PBE+U gives KCaVO4 (Cmcm) a lattice constant a of 5.941 Å, a lattice constant b of 9.764 Å and a lattice constant c of 7.628 Å.